DFT results

When substitutional Sn on the Al site (Sn_Al) in Nb2WAlC2 in P6_3mc, No. 186 (1/8 substitution) is calculated with PET-OMat-S (machine-learned potential), the substitution energy E_sub is 0.70 eV.